{"compound": "C₂H₂ on Al/Ni-terminated NiAl(110) with 12.8 preadsorbed Al atoms/nm²", "system": "slab area 0.94 × 10⁻¹⁴ cm² per cell", "method": "RPBE//rev-vdW-DF2", "remark": "the same calculation in rev-vdW-DF2 missed its lab check on clean surfaces", "adsorption energy (negative if bound) [eV]": -1.38, "change in adsorption energy from the clean surface (positive if weaker) [eV]": 0.08}
{"compound": "SiH(NMe2)3 adsorbed on bare Si(100), with buckled dimers (p(2×2))", "system": "undissociated, 0.85 molecules/nm²", "method": "RPBE-D3//r²SCAN+rVV10", "remark": "the same calculation in r2SCAN+rVV10 missed its lab check; at best metastable, as a reacted form is lower in r2SCAN+rVV10", "adsorption energy (negative if bound) [eV]": -1.59}